Task: estimate the r²SCAN shifted to the HSE06 gap + spin-orbit coupling result for Fr2KI3 (P-3m1).
Answer: refractive index at 589 nm (across c) 1.77 and refractive index at 589 nm (along c) 1.78

Q: What does r²SCAN+rVV10 shifted to the HSE06 gap give for C12H13N3O4 (Cc, #9)?
A: The refractive index at 589 nm (at 22° from c) is 1.66, the refractive index at 589 nm (at 63° from a) is 1.80 and the refractive index at 589 nm (along b) is 1.94.

Task: estimate the r²SCAN+U shifted to the HSE06 gap result for CaCrTiP3O12 (R3c, #161).
Answer: refractive index at 589 nm (across c) 1.78 and refractive index at 589 nm (along c) 1.82

Task: estimate the r²SCAN+rVV10 shifted to the HSE06 gap result for C10H6O4 (Fdd2, #43).
Answer: refractive index at 589 nm (along a) 2.21, refractive index at 589 nm (along b) 1.96 and refractive index at 589 nm (along c) 1.67

Task: estimate the r²SCAN shifted to the HSE06 gap result for HgAu2Cs2 (C2/c, #15).
Answer: refractive index at 589 nm (nearly perpendicular to the bc plane) 2.83, refractive index at 589 nm (along b) 2.52 and refractive index at 589 nm (at 9° from c) 3.59

Task: estimate the r²SCAN shifted to the HSE06 gap result for Na4MgS6C6N6 (P-31c, #163).
Answer: refractive index at 589 nm (across c) 1.93 and refractive index at 589 nm (along c) 1.63

Q: What does r²SCAN+U shifted to the HSE06 gap give for Zn2Fe3CrO8 (R-3m)?
A: The refractive index at 589 nm (across c) is 2.21 and the refractive index at 589 nm (along c) is 2.23.

Task: estimate the r²SCAN+rVV10 shifted to the HSE06 gap result for ScAgI4 (P2/m, #10).
Answer: refractive index at 589 nm (at 14° from a) 2.40, refractive index at 589 nm (along b) 2.49 and refractive index at 589 nm (at 13° from c) 2.61

Q: What does r²SCAN+U shifted to the HSE06 gap give for FeLuKO3 (Cmcm, #63)?
A: The refractive index at 589 nm (along a) is 1.92, the refractive index at 589 nm (along b) is 1.86 and the refractive index at 589 nm (along c) is 1.94.

Q: What does r²SCAN+U shifted to the HSE06 gap give for MnBaRbO4 (Pnma, #62)?
A: The refractive index at 589 nm (along a) is 1.95, the refractive index at 589 nm (along b) is 1.96 and the refractive index at 589 nm (along c) is 1.95.

Task: estimate the r²SCAN shifted to the HSE06 gap result for Ga4In5Cs3 (I-4m2, #119).
Answer: refractive index at 589 nm (across c) 4.04 and refractive index at 589 nm (along c) 5.13

Q: What does r²SCAN shifted to the HSE06 gap + spin-orbit coupling give for K2TlCdCl5 (Immm)?
A: The refractive index at 589 nm (along a) is 1.78, the refractive index at 589 nm (along b) is 1.77 and the refractive index at 589 nm (along c) is 1.75.

Q: What does r²SCAN shifted to the HSE06 gap give for Zn2LiK3F8 (P-3m1, #164)?
A: The refractive index at 589 nm (across c) is 1.41 and the refractive index at 589 nm (along c) is 1.44.

Q: What does r²SCAN+rVV10 shifted to the HSE06 gap give for YbCaCs2Sb2 (P-4m2, #115)?
A: The refractive index at 589 nm (across c) is 2.63 and the refractive index at 589 nm (along c) is 2.61.

Task: estimate the r²SCAN+rVV10 shifted to the HSE06 gap result for KCs2HTe (P4/mmm, #123).
Answer: refractive index at 589 nm (across c) 2.13 and refractive index at 589 nm (along c) 2.06

Q: What does r²SCAN+rVV10 shifted to the HSE06 gap give for C4H5N3O5 (P-1, #2)?
A: The refractive index at 589 nm (at 39° from c) is 1.45, the refractive index at 589 nm (at 23° from a) is 1.93 and the refractive index at 589 nm (at 53° from b) is 2.12.